h-BN, Al$_{B}$-N$_{B}$, at the measured lattice, charge +1, spin 1/2, about C1 symmetry, nucleus: N with 3 N at 1.34 to 1.40 Å, part of the defect and with the most spin by DD-PBE0 on HSE06 geometries → ¹⁴N Fermi contact hyperfine constant 44.3 MHz, ¹⁴N anisotropic hyperfine constant b (A∥ = a + 2b) 31.9 MHz, quadrupolar coupling constant C$_{Q}$ for nitrogen-14 -5.57 MHz, integrated spin magnetization in the atom's Voronoi volume 0.464 electrons
a-HfO$_{2}$, one triplet O2 molecule, at one cell's lowest site, centred 2.08 Å from the nearest atom of the undisturbed glass, closest contact O to O 2.29 Å by PBE0-D3(BJ) on r²SCAN+rVV10 geometries (remark: not checked against measurements; a learned potential made the glass; bonds of the glass change; the search can miss sites where the gas takes an electron or reacts; the gas is partly an ion, which semilocal DFT favours) → E$_{sol}$ (vs. free gas, < 0 if bound) 1.61 eV
interstitial O near the interface of SiO2 on 4H-SiC(1-100), 1.8 Å into the 4H-SiC from interface 2, bonded to 1 C + 1 Si at charge +2, bonded to 3 Si at charge -2, Fermi level at the VBM of 4H-SiC, against O2 molecules by HSE06 (remark: one site in one model; includes a wider rearrangement of the stack; not checked against measurements) → defect formation energy in charge state -1 3.79 eV
rutile TiO$_{2}$ (P4$_{2}$/mnm), Co$_{Ti}$, charge 0, spin 1/2, about C1 symmetry, nucleus: O with 1 Co at 1.85 Å and 2 Ti at 1.96 to 2.06 Å, 1.85 Å from the atom with the most spin by HSE06 (remark: a lower, rearranged state exists) → principal component of A(¹⁷O) with the smallest absolute value 5.33 MHz, intermediate-magnitude principal value of the ¹⁷O hyperfine tensor 22.3 MHz, ¹⁷O principal hyperfine coupling constant (largest in magnitude) -30.5 MHz, core contribution to the ¹⁷O Fermi contact term 4.13 MHz
Na-substituted ZnSe (F-43m, 3.12% Na occupancy on the Zn site, 6.9×10²⁰ cm⁻³), periodic array of neutral dopants, at the undoped r2SCAN lattice, no spin-orbit coupling by HSE06 on r²SCAN geometries (remark: not checked against measurements) → depth of the Fermi level below the VBM 0.131 eV, CBM position above E$_{F}$ 2.522 eV
amorphous In-Ga-Zn oxide (In:Ga:Zn = 1:3:6), H atom (neighbours Zn at 1.62 Å (which has 3 O), Zn at 1.69 Å (3 O); nearest O at 2.41 and 2.56 Å) at an O vacancy with one H 2.9 Å away (charge -1; as H on metal; the missing O was bonded to 1 Ga and 2 Zn; the metals nearest to the vacant site are Ga at 1.5 Å, Zn at 1.7 Å, Zn at 1.8 Å, Zn at 2.7 Å and Ga at 3.3 Å) by HSE06 on r²SCAN geometries (remark: such values missed their lab check, which had only other elements; a learned potential made the glass; metals trap two of the electrons, and in HSE06 such forms are almost never as stable as charge +1) → ²H quadrupole coupling constant C_Q 0.078 MHz, asymmetry parameter of the nuclear quadrupole interaction 0.29
otherwise H-terminated diamond (110) surface, reaction BH3(g) → BH2* + H* (dissociative adsorption) at two bonded surface atoms (bare C and bare C), 1.07 nm² cell by r²SCAN+rVV10 (remark: not checked against measurements) → adsorption energy before reaction (negative if bound) -1.50 eV, reaction energy ΔE, separated reactants → product -3.10 eV
MoN (Pnma), B$_{i}$ migration, at rest B takes a site of N and pushes that atom out, in the fastest direction, along [001] by r²SCAN+rVV10 + harmonic transition-state theory on rescaled r²SCAN geometries and vibrations (remark: not checked against measurements; most of the impurity would be trapped at vacancies, so a measured diffusivity would be lower) → log10 diffusivity (m²/s, T = 100 °C) -22.0, log10 diffusivity (m²/s, T = 400 °C) -15.0, log10 diffusivity (m²/s, T = 800 °C) -11.8, diffusion activation energy Q (from the slope of the Arrhenius plot at 400 °C) 1.16 eV, log10 D$_{0}$ (D$_{0}$ in m²/s, T = 400 °C) -6.3
sapphire (Al$_{2}$O$_{3}$), Na$_{Al}$, net spin 3 μB at charge +1 and 2 μB at charge 0 by HSE06 (remark: the spin is unsure) → ΔQ (+1/0) 1.53 amu^½ Å, largest atomic displacement between the +1 and 0 charge states 0.14 Å
wurtzite GaN (P6$_{3}$mc), F$_{N}$-Li$_{Ga}$, charge 0, atom: Li with 3 N at 1.96 to 1.98 Å and 1 F at 2.23 Å, part of the defect by r2SCAN → net Bader charge on Li in the ground state 0.84 e
PbF$_{2}$ (β polymorph), (111) surface, reaction Pb* + PMe3(g) → Pb(PMe3)* at a top Pb atom (originally bonded to 7 F), 1.35 nm² cell by r²SCAN+rVV10 (remark: not checked against measurements) → reaction energy for uptake of the ligand -0.69 eV
atomic C adsorbed on Al/Cu-terminated η2-CuAl(001) (axes b < c < a) by rev-vdW-DF2 → sum of net atomic Bader charges over the adsorbate -2.18 e, change in work function due to adsorption of one adsorbate per 1.23 nm² 0.16 eV, upper end of the adsorbate's harmonic vibrational spectrum 519 cm^-1
elementary step N(CH$_{3}$)$_{2}$* → CH$_{3}$NCH$_{2}$* + H* on the Si termination of NbSi$_{2}$(10$\bar{1}$2) at 5.9 nm⁻² C precoverage, 1.53 nm² cell by harmonic transition-state theory on rev-vdW-DF2 (remark: this method missed its lab check on clean surfaces' barriers; the surface itself rearranges; the layer rearranges into a lower form than its reference; the layer has a lower arrangement that the search missed; counts from the reactant's rearranged layer; the top may be too high, as its layer is in a higher form than the reactant's; the search may have missed a lower arrangement of the layer; the layer is metastable; a lower path, on which other bonds change too, may exist; the barrier may be too low, as DFT didn't follow the whole path) → lg(k$_{fwd}$/s⁻¹) at 200 °C -1.3, lg(k$_{fwd}$/s⁻¹) at 300 °C 1.1, lg(k$_{fwd}$/s⁻¹) at 400 °C 2.7
alpha-quartz SiO$_{2}$ (P3$_{2}$21), C$_{O}$-P$_{Si}$, net spin 0 μB at charge +3 and 1 μB at charge +2 by HISS (remark: one charge is never the lowest (negative U); the pair isn't bound at some charges; an unsure charge correction; other motions may carry the capture; one vibration describes it poorly; such barriers missed their lab check, and real ones can be far lower) → electron capture barrier from Marcus theory (initial charge state +3) 2.08 eV
fragmentation of the vapor-phase THF complex MoO$_{2}$Cl$_{2}$(C4H8O) on electron capture into a MoO$_{2}$Cl$_{2}$⁻ ion and a THF molecule, thf: tetrahydrofuran by r²SCAN-D4//ωB97X-D3(BJ) (remark: not checked against measurements) → thermodynamic energy threshold E$_{thr}$ at 0 K -1.88 eV
combined attack of HF and H$_{3}$O⁺ on a Ti(OH)$_{2}$F-OTi(OH)$_{3}$ cluster representing TiO$_{2}$ with Ti–O bond rupture in aqueous medium, 3 further explicit waters, etchant at 1 mol/L, its parts already together, a path on which the metal first binds the new group by LC-ωPBE-D3(BJ)/SMD//B3LYP-D4 (remark: this method missed its lab check; the metal has fewer neighbors than in many solids, so may react far more easily than its film; the metal may hold too few waters; ωB97M-V's barriers on metals are below measured ones; forms with a further bridge, which can be much lower, were left out) → largest free energy barrier at 25 °C measured from the reactants or any preceding minimum 46.1 kJ/mol, base-10 logarithm of the per-bond Eyring rate in s⁻¹ at 25 °C and a pre-associated etchant concentration of 1 mol L⁻¹ 4.7